First-principles data

Formula, System, Functional, Remark, Result
reaction Si3H8* → SiH3SiHSiH3* + H* on Si-terminated MnP-type RhSi(011) (axes b < a < c) precovered with 4.4 CH2CHCH2 per nm², 1.58 nm² cell, rev-vdW-DF2, "the saddle has no imaginary mode on a rigid slab; the barrier may be too low, as DFT didn't follow the whole path", Si-H distance in the transition state (breaking bond) 2.51 Å; net Bader charge on the adsorbate in the transition state -0.31 e; zero-point correction to the forward barrier -0.08 eV
elementary step SiH4* → SiH3* + H* on tetragonal WSi2(112) (Si termination) with CH3 pre-adsorbed at 4.8 per nm², 1.24 nm² cell, rev-vdW-DF2, the saddle is mainly another motion than the bond's breaking, Si-H distance in the transition state (breaking bond) 1.55 Å; magnitude of the transition state's imaginary frequency (rigid slab) 104 cm-1; net Bader charge on the adsorbate in the transition state -0.02 e; zero-point correction to the forward barrier 0.01 eV
the reaction Si3H8* → SiH3SiHSiH3* + H* on Si-terminated C54-TiSi2(111) precovered with 3.9 (Cp) per nm², 1.82 nm² cell, rev-vdW-DF2, "the layer has a lower arrangement that the search missed; the surface itself rearranges; the layer rearranges into a higher form than its reference, and a lower one may exist; the barrier may be too low, as DFT didn't follow the whole path", Si-H distance in the transition state (breaking bond) 1.93 Å; magnitude of the transition state's imaginary frequency (rigid slab) 107 cm-1; net Bader charge on the adsorbate in the transition state -0.42 e; zero-point correction to the forward barrier -0.07 eV
"Si3H8* + Br* → SiH3SiH2SiH2* + HBr* reaction on the tetragonal polymorph of MoSi2, (110) surface, Mo/Si-terminated", -, rev-vdW-DF2, -, Si-H distance in the transition state (breaking bond) 2.37 Å; H-Br distance in the transition state (forming bond) 1.49 Å; magnitude of the transition state's imaginary frequency (rigid slab) 155 cm-1; net Bader charge on the adsorbate in the transition state -0.72 e; zero-point correction to the forward barrier -0.08 eV